When an adlayer of CHC on Ru/Si-terminated CsCl-type RuSi(110) (0.97 nm² cell) is calculated with rev-vdW-DF2 (remark: not checked against measurements; the surface itself rearranges), the average formation energy per adsorbate with respect to CH4 and H2 gases, 11.3 adsorbates/nm² is 4.25 eV.
We ran rev-vdW-DF2 on surface-bound SiH on the (10-11) facet of ruthenium (0.93 nm² surface supercell) and found that its average formation energy per adsorbate with respect to SiH4 and H2 gases, 1.1 adsorbates/nm² is -2.40 eV, its average formation energy per adsorbate with respect to SiH4 and H2 gases, 4.3 adsorbates/nm² is -2.35 eV, its average formation energy per adsorbate with respect to SiH4 and H2 gases, 7.6 adsorbates/nm² is -2.27 eV, its average formation energy per adsorbate with respect to SiH4 and H2 gases, 8.6 adsorbates/nm² is -2.16 eV, its average formation energy per adsorbate with respect to SiH4 and H2 gases, 9.7 adsorbates/nm² is -2.10 eV and its average formation energy per adsorbate with respect to SiH4 and H2 gases, 11.9 adsorbates/nm² is -1.91 eV.
When surface-bound CN on the (321) facet of molybdenum (1.11 nm² surface supercell) is calculated with rev-vdW-DF2, the coverage-dependent average formation energy per adsorbate, θ = 0.9 nm⁻², relative to CH4, NH3 and H2 in the gas phase is 0.36 eV, the coverage-dependent average formation energy per adsorbate, θ = 2.7 nm⁻², relative to CH4, NH3 and H2 in the gas phase is 0.33 eV, the coverage-dependent average formation energy per adsorbate, θ = 5.4 nm⁻², relative to CH4, NH3 and H2 in the gas phase is 0.32 eV, the coverage-dependent average formation energy per adsorbate, θ = 6.3 nm⁻², relative to CH4, NH3 and H2 in the gas phase is 0.49 eV, the coverage-dependent average formation energy per adsorbate, θ = 8.1 nm⁻², relative to CH4, NH3 and H2 in the gas phase is 0.74 eV and the coverage-dependent average formation energy per adsorbate, θ = 9.0 nm⁻², relative to CH4, NH3 and H2 in the gas phase is 0.88 eV.
When adsorbed N(CH3)2 on the Co/Si-terminated (100) surface of CoSi (1.17 nm² surface supercell) is calculated with optB88-vdW//rev-vdW-DF2 (remark: not checked against measurements; the surface itself rearranges; a forced packing, past saturation), the coverage-dependent average formation energy per adsorbate, θ = 6.8 nm⁻², relative to CH4, NH3 and H2 in the gas phase is 2.10 eV.